GGA-PBEsol gives ScInSi2O7 in Imma (remark: doubtful: the cell and its end members may not have kept one structure) a ΔE_mix vs. Fd-3m In2Si2O7 and Fd-3m Sc2Si2O7 of 12.29 meV/atom. GGA-PBEsol predicts that NaBa2Sr2Ta3O12 in Fmmm has a heat of formation of -2.95 eV atom⁻¹. HSE gives In_Sn (site 1 of 4) in Sn4GeS4Se in Cm (site fraction 1/12) (remark: doubtful: a missing or small moment may come from starting with too little spin, or none) a total magnetic moment per cell of 0.000 μB and a maximum atom-resolved spin moment of 0.000 μB. r²SCAN gives InGa2Sb3(110) in Cmc21 (4.3 Å thick) an ionisation energy of 5.30 eV. LDA predicts that a free-standing 2D crystal of orthorhombic palladium disulfide (2-layer stack) has an electron affinity χ of 4.89 eV. rev-vdW-DF2 predicts that Ru3RhAl4 in P4/mmm (remark: doubtful: it includes the strain energy of another functional's geometry) has a heat of formation of -0.72 eV atom⁻¹. AM05 gives Mg2Cd3S3Se2 in Imm2 a heat of formation of -0.88 eV atom⁻¹. SCAN gives Pb2In3GaO8 in R-3m (remark: doubtful: it includes the strain energy of another functional's geometry) a ΔE_mix vs. Fd-3m PbIn2O4 and Fd-3m PbGa2O4 of -13.48 meV/atom. PET-OMat-S (machine-learned potential) gives ordered In0.25Al0.75Sb in Cm an average volume per atom of 31.7 A^3/atom. HSE gives Ta_Ge in chalcopyrite magnesium germanium arsenide (site fraction 1/8) (remark: doubtful) a calculated widest band gap in the vicinity of the Fermi level of 0.774 eV. HSE gives the (100) surface of BaNiAuP in P4/nmm (5.8 Å film) a calculated energy band gap of 0.00 eV. r²SCAN gives V2AlN in R-3m an average volume per atom of 11.7 A^3/atom. HSE predicts that YRe4Si2(001) in P42/mnm (4.1 Å thick) has a N(E) within ~0.2 eV of EF of 0.573 states/eV per atom. GGA-PBEsol predicts that the (110) surface of MgRhCuSn in F-43m (11.1 Å film) has a work function φ of 4.24 eV. AM05 predicts that Bi_As (next to 6 Nb) in TaNbCAs in P-6m2 (site fraction 1/8) (remark: doubtful: it includes the strain energy of another functional's geometry) has a substitutional energy of 2.26 eV. TASK gives Ta4Nb4CN3 in P3m1 a N(E) within ~0.4 eV of EF of 0.384 states/eV per atom. optB86b-vdW gives Sr2Zn5Ge3 in Cmm2 a N(E) within ~0.4 eV of EF of 0.267 states/eV per atom. r²SCAN predicts that Ga12Al4AsN13P2 in Pm (dopants close together) has a N(E) within ~0.4 eV of EF of 0.038 states/eV per atom and an E(pair) − E(isolated defects) of -0.373 eV. HSEsol gives the (001) surface of Pt2Ni in I4/mmm (5.5 Å film) (remark: doubtful: the cells may be in different spin or electronic states, so their differences needn't come from the stated change) a work function φ of 5.66 eV. vdW-DF2 predicts that Mn_Mo (site 3 of 3) in Mo3Rh5 in Amm2 (site fraction 1/12) has a N(E) within ~0.4 eV of EF of 0.858 states/eV per atom, a spin polarization near the Fermi level of 1.27 %, a total magnetic moment per cell of 1.819 μB and a maximum atom-resolved spin moment of 2.533 μB. HSE predicts that Ga4NP2As(11-20) in P3m1 (7.4 Å thick) has an electron affinity χ of 3.76 eV. LAK gives RbSrSb(100) in P4/nmm (14.0 Å thick) an electron affinity χ of 2.36 eV. OFR2 predicts that Cu4Al3(11-20) in R3m (4.1 Å thick) (remark: doubtful) has a N(E) within ~0.2 eV of EF of 0.374 states/eV per atom. mTASK predicts that PrAlH6 in R-3m has a maximum atom-resolved spin moment of 1.845 μB. HSE predicts that a neutral Ti vacancy (site 1 of 2) in Ti3NbRu4 in P4/mmm (32-atom cell, from the pure elements) (remark: doubtful: it includes the strain energy of another functional's geometry) has an E_form of 3.39 eV. GGA-PBEsol predicts that perovskite calcium metaplumbate(100) (11.8 Å thick) has a calculated energy band gap of 0.66 eV. r²SCAN predicts that neutral Ta_i in HfTa3C2 in P63/mmc (supercell size: 48 atoms) has a N(E) within ~0.4 eV of EF of 0.489 states/eV per atom. GGA-PBEsol predicts that Ti5Mo3C2N2 in C2 has a N(E) within ~0.4 eV of EF of 0.650 states/eV per atom. PBEsol+DMFT predicts that Mn2SiGe in P21 has a largest local d moment surviving at long times in the paramagnet of 0.860 μB, a largest instantaneous d-electron local moment of 2.067 μB and a quasiparticle mass enhancement factor m*/mb of 2.042. r²SCAN+rVV10 gives Ge substituting for In (site 1 of 2) in ScInO3 in R3 (1 in 8) (remark: doubtful) a total magnetic moment per cell of 0.407 μB and a maximum atom-resolved spin moment of 0.015 μB. r²SCAN predicts that Na substituting for In in rock-salt InAs in Fm-3m (1 in 16) has a N(E) within ~0.4 eV of EF of 0.521 states/eV per atom. rVV10 gives neutral S_In (site 2 of 2) in In2Ga2S3Se in R3m (32-atom supercell, referenced to the pure elements) an E_form of 2.33 eV.